Simulation summary

elementary step Mo(C6H6)2* → Mo(C6H6)* + C6H6* on Mo(110) at an O precoverage of 4.6 nm⁻², supercell area of 1.75 nm²; harmonic transition-state theory on rev-vdW-DF2 (remark: this method missed its lab check on clean surfaces' barriers; the path may rise further; only an estimate, as no saddle converged; may be too fast, as any rise to the separated fragments isn't counted); log10 of the forward rate constant in s⁻¹ (200 °C) 4.4; log10 of the forward rate constant in s⁻¹ (300 °C) 5.7; log10 of the forward rate constant in s⁻¹ (400 °C) 6.7
surface reaction NH2(ads) + O(ads) → NH(ads) + OH(ads) on Ir(100); harmonic transition-state theory on optB88-vdW//rev-vdW-DF2 (remark: the same calculation in rev-vdW-DF2 missed its lab check on barriers; a lower minimum lies just before the saddle); log10 of the forward rate constant in s⁻¹ (200 °C, per site at unit coverages) 10.1; log10 of the forward rate constant in s⁻¹ (300 °C, per site at unit coverages) 10.5; log10 of the forward rate constant in s⁻¹ (400 °C, per site at unit coverages) 10.8